GGA-PBE run on Ba₂ZrRuO₆ [#139], fixed Sr₂ZrRuO₆ cell finished: mean nearest-neighbour distance = 2.163 Å, average distance from the Ba site to its 12 nearest neighbors = 2.864 Å
GGA-PBEsol run on LiRuN [#186], +2.4% (0001) biaxial strain, out-of-plane dimension fixed finished: mean nearest-neighbour distance = 2.093 Å, shortest Li–neighbor distance in the first coordination shell = 2.450 Å, longest Li–X distance (X = first-shell neighbor) = 2.450 Å
GGA-PBEsol run on In₃GaP₃As [#25], fixed In₃GaP₃Sb cell finished: mean nearest-neighbour distance = 2.517 Å, average distance from the As site to its 4 nearest neighbors = 2.643 Å
GGA-PBE run on CdZn₃O₄ [#38], +1% (001) biaxial strain, out-of-plane dimension fixed finished: mean nearest-neighbour distance = 2.039 Å, shortest Zn–neighbor distance in the first coordination shell = 1.986 Å, longest Zn–X distance (X = first-shell neighbor) = 2.077 Å
GGA-PBE run on AuSb, atomically thin sheet, fixed InSb cell finished: mean nearest-neighbour distance = 2.729 Å, vertical distance between the top and bottom atoms = 2.873 Å, average distance from the Au site to its 8 nearest neighbors = 3.006 Å
r2SCAN+rVV10 run on Zr₂S₃Te [#156], fixed Mo₂S₃Te cell finished: mean nearest-neighbour distance = 2.564 Å, average distance from the Zr site to its 6 nearest neighbors = 2.608 Å
PBE+D3(BJ) run on tetragonal BiOBr [#129], +2.4% (001) biaxial strain, out-of-plane dimension fixed finished: mean nearest-neighbour distance = 2.653 Å, shortest Br–neighbor distance in the first coordination shell = 3.233 Å, longest Br–X distance (X = first-shell neighbor) = 4.121 Å
GGA-PBE run on In₂Ga₂Sb₃P [#160], +2% (0001) biaxial strain, out-of-plane dimension fixed finished: mean nearest-neighbour distance = 2.692 Å, shortest P–neighbor distance in the first coordination shell = 2.590 Å, longest P–X distance (X = first-shell neighbor) = 2.682 Å